Simulation summary

Compound	Space group	System	Method	Remark	Result
SnSi3C4	P3m1	(11-20) surface, 8.0 Å film	PBE	doubtful: it includes the strain energy of another functional's geometry	surface energy σ 2.06 J m-2
Fe3AlH	Pm-3m	neutral Al-on-Fe antisite, 40-atom cell	RPBE	-	density of electronic states g(E) within roughly 0.4 eV on either side of the Fermi level 0.755 states/eV per atom; degree of spin polarisation around E$_{F}$ -65.37 %; total spin magnetic moment of the cell 43.86 Bohr magnetons; highest spin moment of any atom 2.113 Bohr magnetons
In$_{4}$Sb$_{3}$As	P$\bar{4}$3m, cubic	neutral As-on-In antisite defect (As$_{In}$), supercell size: 32 atoms, reference: pure elements	PET-OMat-S (machine-learned potential)	-	defect formation enthalpy ΔH$_{f}$ 1.13 eV
ThGeO4	I41/amd	(100) surface, 10.9 Å film	r²SCAN+D3(BJ)	-	surface energy σ 1.01 J m-2